DFT results

ordered Mg0.25Hg0.75S (P3m1, No. 156)
functional: HSE06
calculated Eg (direct): 0.986 eV

MoN2F4 (P-1, No. 2), at 2 GPa
functional: N12-SX
highest spin moment of any atom: 1.739 μ_B

Y2HfN3 (I4/mmm, No. 139)
functional: r2SCAN
a: 3.371 Å
lattice parameter c: 14.23 Å
ρ_calc: 8.181 g cm⁻³
⟨dNN⟩: 2.291 Å

Cd3PBrI2 (Pm, No. 6)
functional: PBEsol
remark: doubtful
direction-averaged optical dielectric constant: 5.539
n_avg (long-wavelength limit, mean over directions): 2.353

FeS (P4/nmm)
functional: r²SCAN+D3(BJ)
a: 3.553 Å
lattice parameter c: 4.980 Å
ρ_calc: 4.644 g cm⁻³
⟨dNN⟩: 2.144 Å
minimum first-shell distance around Fe: 2.144 Å
distance from Fe to its farthest first-shell neighbor: 2.144 Å
experiment: a = 3.675, c = 5.03 Å (mackinawite), density = 4.3 g/cm³ (mackinawite, natural mineral, minor Ni, calculated from X-ray cell)

RbY2TlSe4 (P-6m2)
functional: r2SCAN
mean atomic volume: 29.9 Å³ per atom

Hf3ZrCN3 (I4mm, No. 107)
functional: r2SCAN
ρ_calc: 11.83 g cm⁻³
⟨dNN⟩: 2.265 Å
a: 4.567 Å
lattice parameter c: 9.164 Å
mean bond length between the Zr site and its 6 nearest neighbours: 2.296 Å

LuIrCoIn (F-43m, No. 216)
functional: OFR2
ΔHf: -0.40 eV/atom